Simulation summary

Calculations on Ce<sub>2</sub>Ru<sub>2</sub>Tl in Cmmm, No. 65 with DFT (r2SCAN) yield a G-modulus of 29 GPa and a Young's modulus E of 79 GPa. With DFT (r2SCAN), we obtain for BiMg2InO6 in R3 a G-modulus of 79 GPa and a Young's modulus E of 200 GPa. With DFT (r2SCAN), we obtain for Ni<sub>3</sub>Si<sub>2</sub>Sr<sub>2</sub> in Pmma, No. 51 a G-modulus of 38 GPa and a Young's modulus E of 98 GPa. With DFT (r2SCAN), we obtain for NaO<sub>6</sub>SbTe in P-31c, No. 163 a G-modulus of 36 GPa and a Young's modulus E of 91 GPa. With DFT (r2SCAN), we obtain for Al<sub>2</sub>CaLi<sub>2</sub>Si<sub>2</sub> in R-3m, No. 166 a G-modulus of 42 GPa and a Young's modulus E of 101 GPa. With DFT (r2SCAN), we obtain for GeInTe in R-3m, No. 166 a G-modulus of 14 GPa and a Young's modulus E of 35 GPa. With DFT (r2SCAN), we obtain for Ni2InSbO6 in R3 a G-modulus of 82 GPa and a Young's modulus E of 214 GPa. Calculations on Al<sub>2</sub>C<sub>3</sub>Ti<sub>5</sub> MAX phase with DFT (r2SCAN) yield a G-modulus of 132 GPa and a Young's modulus E of 309 GPa. Calculations on B<sub>2</sub>Ba<sub>4</sub>N<sub>4</sub>O in Cmce, No. 64 with DFT (r2SCAN) yield a G-modulus of 18 GPa and a Young's modulus E of 49 GPa. Measurements on O2Te (P41212) find a shear modulus of 20.15 GPa (tetragonal, 298 K, Hill average from single-crystal constants, ultrasonic pulse) and a Young's modulus of 45 GPa. Calculations on α-O<sub>2</sub>Te with DFT (r2SCAN) yield a G-modulus of 20 GPa and a Young's modulus E of 52 GPa. Calculations on CoO<sub>6</sub>Pr<sub>3</sub> in Cmc2<sub>1</sub>, No. 36 with r²SCAN+U yield a G-modulus of 48 GPa and a Young's modulus E of 128 GPa. With DFT (r2SCAN), we obtain for elpasolite (AlF<sub>6</sub>K<sub>2</sub>Na) a G-modulus of 34 GPa and a Young's modulus E of 84 GPa. With DFT-PBEsol, we obtain for Cu<sub>4</sub>Ge<sub>4</sub>Zr<sub>3</sub> in Immm, No. 71 a G-modulus of 76 GPa and a Young's modulus E of 194 GPa. With DFT (r2SCAN), we obtain for AlCoGe in Pnma, No. 62 a G-modulus of 76 GPa and a Young's modulus E of 192 GPa. With DFT (r2SCAN), we obtain for ordered K<sub>0.5</sub>Na<sub>0.5</sub>OH in I4/mcm, No. 140 a G-modulus of 16 GPa and a Young's modulus E of 42 GPa. Calculations on Ho2V2O7 in Fd-3m with r²SCAN+U+rVV10 yield a G-modulus of 104 GPa and a Young's modulus E of 270 GPa.